DFT results

Calculations on InVSe<sub>4</sub> [P2<sub>1</sub>/c, No. 14] (-1% [010] uniaxial strain) with DFT-LDA yield a magnetic moment of 0.23 μB per atom.
Calculations on InGaZnO4 [R3m] (+1.5% biaxial strain in the (0001) plane, other dimensions held) with PBE+D4 yield a calculated E<sub>g</sub>^dir of 0.992 eV. Measurements on unstrained InGaZnO4 (R-3m) find a band gap of 3.5 eV (single crystal).
Calculations on GaAlN<sub>2</sub> [P3m1, No. 156] ((0001)-plane biaxial strain: +4.5%) with DFT-LDA (remark: doubtful: it includes the strain energy of another functional's geometry) yield an E(ε) − E(0) of 76.51 meV atom⁻¹.
With HSE06 hybrid DFT, we obtain for FeTeS [Pmn2<sub>1</sub>, No. 31] (shear strain of +6.75% between the [001] and [100] directions) a calculated band-gap energy of 1.37 eV.
With HSE06@PBE, we obtain for an isolated sheet of gallium selenide an ionization potential (IP) of 6.30 eV.
With PBE+D3(BJ), we obtain for HfZrS<sub>4</sub> [P2/m, No. 10] (shear strain of +2.25% between the [010] and [100] directions) (remark: doubtful) a direction-averaged optical dielectric constant of 9.632 and an isotropically averaged refractive index n(λ → ∞) of 3.103.
Calculations on Cu<sub>2</sub>ZnSnS<sub>3</sub>Se [P1, No. 1] (+1.2% [010] uniaxial strain) with PET-MAD-S 1.6 (machine-learned potential) yield an E(ε) − E(0) of 0.391 meV atom⁻¹ and a uniaxial stress (tension positive) of 0.533 GPa.
With r2SCAN meta-GGA, we obtain for PbGePBi [R3m, No. 160] (remark: doubtful: it includes the strain energy of another functional's geometry) an E<sub>f</sub> of 0.37 eV/atom.
With GGA-PBE, we obtain for Sc<sub>2</sub>Fe<sub>4</sub>Al<sub>3</sub>B<sub>3</sub> [Cmcm, No. 63] a highest spin magnetic moment among all atomic sites of 0.530 μB.
Calculations on LiCoSc<sub>2</sub> [Fm-3m, No. 225] with WC yield an average volume per atom of 16.1 Å³/atom.
With HSE06@PBE, we obtain for an isolated sheet of ZrPtS<sub>4</sub> (uniaxially strained in-plane by +2%, normal to a shortest lattice vector) a calculated band-gap energy of 1.58 eV.
Calculations on germanium dioxide [P6<sub>3</sub>22, No. 182] with SCAN yield a calculated E<sub>g</sub>^dir of 3.972 eV. As measured, GeO2 (rutile, P42/mnm) has a band gap of 4.68 eV.